1. HgLiAsO$_{4}$ in I$\bar{4}$, No. 82: optB86b-vdW V/N 14.8 Å^3/atom